Cd5ZnS3Se3 (R3), As atom occupying a Se lattice site (AsSe) (site 3 of 3), 1 out of 12 by GGA-PBEsol (remark: doubtful: the moment doesn't fit the electron count, so bands are partly filled on this k-mesh) → total magnetization of the cell 0.501 μ_B, largest atomic spin magnetic moment 0.123 μ_B
wolframite-type ScNbO4 (P2/c), Y substituting for Nb, 1 in 4 by revTPSS → total magnetization of the cell 2 μ_B, largest atomic spin magnetic moment 0.272 μ_B
HfZr2S4Se2 (P3m1), vanadium atom occupying a Hf lattice site, 1 out of 4 by DFT-LDA → total magnetization of the cell 1.049 μ_B, largest atomic spin magnetic moment 1.098 μ_B
FrAuCl3 (I4/mmm), S substituting for Cl (site 1 of 2), 1 in 24 by M08-HX → total magnetization of the cell 1 μ_B, largest atomic spin magnetic moment 0.534 μ_B
MgCd4Zn3O8 (P3m1), neutral Zn vacancy (site 1 of 3), 48-atom cell by GGA-PBEsol (remark: doubtful: the moment doesn't fit the electron count, so bands are partly filled on this k-mesh) → total magnetization of the cell 1.702 μ_B, largest atomic spin magnetic moment 0.277 μ_B
CuAu-ordered CuInS2 (P-4m2), Te substituting for In, 1 in 8 by r²SCAN → total magnetization of the cell 1 μ_B, largest atomic spin magnetic moment 0.224 μ_B
MgCd6ZnSe8 (P-42m), neutral vacancy on the Cd sublattice (VCd) (site 2 of 3), simulation box of 32 atoms by r²SCAN (remark: doubtful: the moment doesn't fit the electron count, so bands are partly filled on this k-mesh) → total magnetization of the cell 1.725 μ_B, largest atomic spin magnetic moment 0.259 μ_B
CaV2O5 (Pmmn), Sc atom occupying a vanadium lattice site (Sc_V), 1 out of 8 by r2SCAN+rVV10 (remark: doubtful: the moment doesn't fit the electron count, so bands are partly filled on this k-mesh) → total magnetization of the cell 0.576 μ_B, largest atomic spin magnetic moment 0.755 μ_B
Mg2GaHg5Te8 (P1), close pair by GGA-PBEsol (remark: doubtful) → total magnetization of the cell 0.495 μ_B, largest atomic spin magnetic moment 0.056 μ_B, defect pairing energy (negative when pairing is favourable) 0.512 eV
Ti2BrI5 (Amm2), S substituting for I (site 2 of 3), 1 in 20 by r2SCAN+D3(BJ) (remark: doubtful: the cells may differ in a second way, such as a distortion that only some of them made, so their differences needn't come from the stated change) → total magnetization of the cell 1.001 μ_B, largest atomic spin magnetic moment 0.763 μ_B
monoclinic ZnAs2, Mn atom occupying an As lattice site (MnAs) (site 3 of 4), 1 out of 16 by OFR2 → total magnetization of the cell 4 μ_B, largest atomic spin magnetic moment 3.897 μ_B
CdZnSnSe4 (I-4), Sb atom occupying a Sn lattice site (SbSn), 1 out of 5 by r²SCAN → total magnetization of the cell 1 μ_B, largest atomic spin magnetic moment 0.142 μ_B
trirutile NiTa2O6, Sn atom occupying a Ni lattice site (SnNi), 1 out of 4 by r2SCAN+rVV10 (remark: doubtful: the moment doesn't fit the electron count, so bands are partly filled on this k-mesh) → total magnetization of the cell 4.341 μ_B, largest atomic spin magnetic moment 1.544 μ_B
MnCr2Se4 (Fd-3m), neutral O at an interstitial site (O_i), simulation box of 28 atoms by r²SCAN → total magnetization of the cell 44 μ_B, largest atomic spin magnetic moment 4.337 μ_B
Ga6P2AsSb3 (P3m1), neutral Ga vacancy (next to 3 As and 1 Sb), 36-atom cell by r2SCAN50 (remark: doubtful) → total magnetization of the cell 1 μ_B
post-perovskite MgGeO3 (Cmcm), Ga substituting for Mg, 1 in 6 by r2SCAN+SOC → total magnetization of the cell 0.924 μ_B, largest atomic spin magnetic moment 0.419 μ_B, largest magnitude of the atomic orbital moment μ_L 0.002 μ_B
Li4Sr3Si2N6 (C2/m), neutral vacancy on the Sr sublattice (VSr) (16-fold site), simulation box of 45 atoms by r2SCAN+D3(BJ)-ATM (remark: doubtful: the moment doesn't fit the electron count, so bands are partly filled on this k-mesh) → total magnetization of the cell 1.728 μ_B, largest atomic spin magnetic moment 0.172 μ_B
CaF2 (Pnma), neutral F interstitial, 48-atom cell by r²SCAN → total magnetization of the cell 1 μ_B, largest atomic spin magnetic moment 0.480 μ_B
Ge (P-3m1), Mo on a lattice site (MoGe), 1 out of 36 by PBEsol+SOC → total magnetization of the cell 1.989 μ_B, largest atomic spin magnetic moment 1.538 μ_B, largest magnitude of the atomic orbital moment μ_L 0.005 μ_B
ZnSeO3 (Pnma), P atom occupying an O lattice site (PO) (1-fold site), doped with 8.33% phosphorus by GGA-PBEsol → total magnetization of the cell 1 μ_B, largest atomic spin magnetic moment 0.374 μ_B
LaAlSe3 (C2/m), As atom occupying a Se lattice site (AsSe) (next to 2 Al), 1 out of 18 by GGA-PBEsol → total magnetization of the cell 1 μ_B, largest atomic spin magnetic moment 0.264 μ_B
chalcopyrite AgAlS2, Lu atom occupying an Ag lattice site (LuAg), 1 out of 8 by HSE (remark: doubtful) → total magnetization of the cell 1.5 μ_B, largest atomic spin magnetic moment 0.337 μ_B
pyrite-type SiN2, Cl atom occupying a Si lattice site (ClSi), 1 out of 16 by HLE17 → total magnetization of the cell 0.994 μ_B, largest atomic spin magnetic moment 0.247 μ_B
Ca3SiO5 (P63mc), Cl substituting for O (site 3 of 3), 1 in 20 by GGA-PBEsol → total magnetization of the cell 1 μ_B, largest atomic spin magnetic moment 0.067 μ_B
ScZnCrO4 (Imma), neutral vacancy on the Zn sublattice (VZn), simulation box of 28 atoms by r2SCAN+rVV10 → total magnetization of the cell 0.000 μ_B
Al4PAs3 (R3m), neutral vacancy on the Al sublattice (VAl) (site 1 of 4), simulation box of 32 atoms by r²SCAN (remark: doubtful: the moment doesn't fit the electron count, so bands are partly filled on this k-mesh) → total magnetization of the cell 1.135 μ_B, largest atomic spin magnetic moment 0.183 μ_B
Mn6FeGaN2 (Fm-3m), neutral vacancy on the Ga sublattice (VGa), simulation box of 40 atoms by HSE12 → total magnetization of the cell 102.6 μ_B, largest atomic spin magnetic moment 3.620 μ_B
BaSr2CaSe4 (P2/m), Sb atom occupying a Se lattice site (SbSe) (next to 2 Ba, 1 Ca and 3 Sr), 1 out of 16 by DFT-LDA → total magnetization of the cell 0.998 μ_B, largest atomic spin magnetic moment 0.257 μ_B
Mn2HfWO8 (Cmmm), S atom occupying an O lattice site (SO) (next to 2 Mn and 1 W), 1 out of 16 by r²SCAN (remark: not the ground state) → total magnetization of the cell 16 μ_B, largest atomic spin magnetic moment 3.709 μ_B
MnAuO3 (P21/m), neutral native Au interstitial (Au_i), simulation box of 30 atoms by r²SCAN (remark: not the ground state) → total magnetization of the cell 25 μ_B, largest atomic spin magnetic moment 4.008 μ_B
Hf2SnSSe5 (P3m1), Al atom occupying a Sn lattice site (AlSn), 1 out of 4 by r2SCAN+D3(BJ) (remark: doubtful: the moment doesn't fit the electron count, so bands are partly filled on this k-mesh) → total magnetization of the cell 0.785 μ_B, largest atomic spin magnetic moment 0.101 μ_B
In4Ga2PAs5 (C2), Ti atom occupying an In lattice site (TiIn) (next to 3 As and 1 P), 1 out of 12 by PBEsol+SOC (remark: doubtful: the moment doesn't fit the electron count, so bands are partly filled on this k-mesh) → total magnetization of the cell 0.833 μ_B, largest atomic spin magnetic moment 0.643 μ_B, largest magnitude of the atomic orbital moment μ_L 0.010 μ_B